DFT results

nitrogen substituting for oxygen together with added fluorine near the amorphous SiO2/amorphous InGaZnO4 interface, 1.3 Å into the a-InGaZnO4 from interface 1 | DFT (r2SCAN) (remark: one site in one model; the glass itself may hold the carrier; includes a wider rearrangement of the stack; an unsure charge correction; its depth differs with its charge; the same calculation in HSE06 missed its lab check) | Fermi level above the amorphous InGaZnO4 VBM at which charge states +6 and +4 have equal formation energy: 0.01 eV | Fermi level above the amorphous InGaZnO4 VBM at which charge states +4 and +2 have equal formation energy: 1.05 eV | Fermi level above the amorphous InGaZnO4 VBM at which charge states +2 and -1 have equal formation energy: 1.48 eV